Task: estimate the r2SCAN+rVV10 result for ScIn3S6 (R3).
Answer: bulk modulus B0 87 GPa

Task: estimate the learned potential, on a structure that it relaxed and DFT didn't result for the (210) face of FeNiSi (Pnma) (slab: large).
Answer: machine-learning force field (MLFF) adsorption energy ΔE_ads of H at a geometry relaxed only with the MLFF -0.63 eV, ML-potential ΔE_ads(CH3) on the ML-relaxed, not DFT-relaxed, structure 0.41 eV and adsorption energy difference (H minus CH3) from a machine-learning interatomic potential at its own optimized geometry without DFT reoptimization -1.04 eV

Task: estimate the r2SCAN+U result for Mn5V4O12 (C2/c).
Answer: V/N 11.3 Å^3/atom

Q: What does the study of adsorption in HSE06 (starting from r2SCAN's structures) give for the (11-22) surface of Zr5Pb3S (P63/mcm)?
A: The adsorption energy E_ads of H at the HSE06 level is -1.19 eV.